Calculated properties

DFT-r2SCAN gives the Si vacancy-H complex in the near-interface region of SiO₂ on polar faces of 4H-SiC (in the 4H-SiC, 0.7 Å away from interface 1 with SiO₂, Si face (0001)) (remark: one site in one model; not checked against measurements) a dissociation energy to interstitial H 7.0 Å inside the 4H-SiC, Fermi level at the bottom of the 4H-SiC conduction band of 3.20 eV.
rev-vdW-DF2 gives the reaction Rh(cod)(Cp)* → Rh(cod)* + (Cp)* on Rh(211) precovered with 11.2 H per nm² (1.78 nm² cell, cod: 1,5-cyclooctadiene) (remark: this method missed its lab check on clean surfaces' barriers; the barrier may be too high, as the path starts above the reactants' lowest state) an apparent activation energy relative to the gas-phase reactant of -1.55 eV and a ΔEa,app (covered − clean), with gas-phase reference states of 1.38 eV.
HSE06 on r2SCAN geometries gives GaN (P63mc) with Hf on 2.78% of the Ga sites (1.2×10²¹ cm⁻³) (periodic array of neutral dopants, at the undoped r2SCAN lattice, no spin-orbit coupling) (remark: not checked against measurements) a Fermi level position above the CBM (pristine host, same electron density, compensating jellium) of 1.370 eV.
r2SCAN+rVV10 predicts that a C atom (in C5HF6O2, which has no bond to the surface; bonded to H and 2 C) of reacted hexafluoroacetylacetone (enol) (split into C5HF6O2 (with no bond to the surface) and H (on O)) on GaN(0001) with 75% OH and 25% H₂O on the top-layer Ga sites (surface coverage 0.95 nm⁻²) (remark: the slab has an unscreened polarization field; the surface is metastable, as it has a lower form; other products may be lower) has a C-H bond distance of 1.08 Å, a minimum C–C bond length of 1.39 Å, a largest bond length d(C–C) of 1.41 Å and a height relative to the topmost heavy atom of the surface before adsorption of 3.4 Å.